Simulation summary

third transition state in the aqueous cleavage of the Si-B bond of SiF3-BH3⁻ (a cluster model of boron-doped silicon) by OH⁻, 3 further explicit waters, etchant at 1 mol/L, associative path; at this point: H transfer; ωB97M-V/SMD//B3LYP-D4 (remark: continuum solvation is poor at so high a charge); Si-B Wiberg bond order (bond to the leaving group) 0.30; IAO net charge q(Si) of the central atom 1.93 e; leaving-boron IAO charge -0.38 e